First-principles data

| compound | case | theory | result |
|---|---|---|---|
| h-BN-like bulk GaN (layers kept flat) with 18.8% of the cations replaced by Mg and 6.25% of the N atoms removed for charge compensation | unstressed, disorder represented by a single Ga₃₉Mg₉N₄₅ quasirandom cell | r²SCAN+rVV10 | ECN(Ga) 3.9; average length of bonds to Ga 1.970 angstrom; ECN(Mg) 3.7; average length of bonds to Mg 2.052 angstrom; ECN(N) 4.0; average length of bonds to N 1.981 angstrom |
| polar Pca2₁ ZrO₂ containing Ga on 6.25% of cation sites together with compensating O-site vacancies on 1.56% of O sites | in-plane lattice fixed to the polar phase's (001) plane at -1% biaxial strain, most stable orientation of this phase, one Zr₃₀Ga₂O₆₃ special quasirandom structure | r²SCAN+rVV10 | ECN(Ga) 5.1; average length of bonds to Ga 1.963 angstrom; ECN(Zr) 6.6; average length of bonds to Zr 2.133 angstrom; ECN(O) 3.3; average length of bonds to O 2.122 angstrom |
| GaN:Ca,Nb (33.3 and 16.7 cat%, respectively), layered hexagonal structure with the layers fixed flat | unstressed, disorder represented by a single Ga₂₄Ca₁₆Nb₈N₄₈ quasirandom cell | r²SCAN+rVV10 | ECN(Ga) 4.0; average length of bonds to Ga 2.006 angstrom; ECN(Nb) 4.4; average length of bonds to Nb 2.023 angstrom; ECN(Ca) 4.8; average length of bonds to Ca 2.328 angstrom |
| GaN:Zn,Si (16.7 and 16.7 cat%, respectively), layered hexagonal structure with the layers fixed flat | in-plane lattice fixed to that of wurtzite (0001) at +2% biaxial strain, one Ga₃₂Zn₈Si₈N₄₈ special quasirandom structure | r²SCAN+rVV10 | ECN(Ga) 3.3; average length of bonds to Ga 1.891 angstrom; ECN(Zn) 3.3; average length of bonds to Zn 1.960 angstrom; ECN(Si) 3.5; average length of bonds to Si 1.757 angstrom |